Calculated properties

SmHfSi (space group I4/mmm)
functional: MACE-MPA-0 (machine-learned potential)
remark: without LO-TO splitting
highest zone-center phonon frequency: 254 cm⁻¹

ordered InP0.75As0.25 (space group I-42m)
functional: PET-OMAD-S (machine-learned potential)
volume: 26.1 Å³ per atom

LiPd2Tl (space group I4/mmm)
functional: DFT (PBEsol)
remark: doubtful: it includes the strain energy of another functional's geometry
formation energy: -0.39 eV per atom

TlGeI3 (space group R3m), +1.6% strain along [0001], no Poisson relaxation
functional: DFT (PBEsol)
hole mass (harmonic mean over directions): 0.096 m_e
energy relative to the unstrained cell: 0.397 meV/atom
uniaxial stress, positive in tension: 0.236 GPa

zinc silicon nitride (space group P-6m2)
functional: DFT (PBE)
lowest optical phonon at the zone centre (negative if imaginary): -237.1 cm⁻¹

silver orthoborate (space group R32)
functional: WC
density of states within about 0.2 eV of the Fermi level: 0.233 states/eV per atom

bcc molybdenum
functional: DFT (PBEsol)
remark: doubtful
transverse speed of sound in a polycrystal: 3.497 km/s
elastic Debye temperature: 468.1 K
measured: transverse speed of sound 3350 m/s (298 K), Debye temperature 380 K (approximate value)

white tin (tin), +2% biaxial strain parallel to (001), zero out-of-plane strain
functional: GFN1-xTB (tight binding)
energy relative to the unstrained cell: 14.04 meV/atom
mean in-plane stress, positive in tension: 4.854 GPa